We ran revTPSS on Cd2CoPtN [P4/mmm] and found that its density of states N(E) averaged over approximately EF ± 0.2 eV is 0.433 states/eV per atom.

We ran revTPSS on Zn3Hg5Se4Te4 [Cm] (Cm order with 58% unlike pairs) (remark: doubtful: it includes the strain energy of another functional's geometry) and found that its formation energy per atom is -0.23 eV atom⁻¹.